Zn6S3Se2Te [P3m1] by PBEsol -> cell volume per atom 21.6 A^3/atom
tetragonal Ru3 Ti2 [I4/mmm] by r2SCAN+SOC (remark: doubtful: it includes the strain energy of another functional's geometry) -> E_f -0.52 eV per atom
rhombohedral Ba1 Ni2 Si1 [R-3m] by PBEsol -> cell volume per atom 19.1 A^3/atom
orthorhombic Co2 Pb1 Sn3 [Fmm2], P = 6 GPa by r2SCAN+SOC -> density of electronic states g(E) within roughly 0.2 eV on either side of the Fermi level 0.455 states/eV per atom